| formula | symmetry | theory | result |
|---|---|---|---|
| ordered RhZn2Ge0.5Si0.5 | P-6m2 | r2SCAN | wavelength of the dip in reflectivity 620 nm; minimum reflectance of the dip 44 % |
| hexagonal Pu2O3 | - | r2SCAN+U | magnitude of the Pu spin magnetic moment with spin-orbit coupling 4.16 μB |
| Eu3InP3 | Pnma | r2SCAN+rVV10 | 3p orbital population per P atom (occupied states) 3.8; centroid of the occupied P 3p PDOS (EF = 0) -2.93 eV |
| Tl(HF)2(AsF6)F2 | P2_1/c | r2SCAN+rVV10 | hole DOS effective mass 2.7 m₀; NV (300 K) 1.1e+20 cm⁻³; ΔE(VB1–VB2) 0.00 eV |